Computed values

compound & system & method & remark & result \\
\hline
initially clean Si(100)-p(2×2) buckled-dimer surface with Cl at a coverage of 10.2 × 10¹⁴ cm⁻² & one impact of a neutral 15 eV Ar atom, incident along the normal, aimed at a point 0.1 Å from the middle of the widest gap between the top atoms, trajectory axis 0.29 Å from Cl sitting 1.1 Å below the top and 0.60 Å from Si sitting 3.0 Å below the top, slab temperature 0 K, at maximum force on the projectile & r2SCAN molecular dynamics & one trajectory, not a mean & F_projectile 22.0 eV/Å; projectile distance to the closest chlorine atom 1.79 Å; projectile position along the inward surface normal, with the highest host atom as zero -0.41 Å; projectile KE 3.25 eV \\
bare monoclinic HfO2(-111) & one impact of a neutral 25 eV Ar atom, incident at 30° from the normal, on a line that passes 1.97 Å from O 1.0 Å below the top and 0.48 Å from Hf 1.5 Å below the top, slab at 0 K, at the moment of the greatest force on the projectile & r2SCAN molecular dynamics & one trajectory, not a mean & F_projectile 62.8 eV/Å; projectile distance to the closest hafnium atom 1.62 Å; projectile position along the inward surface normal, with the highest host atom as zero -0.08 Å; projectile KE 4.97 eV \\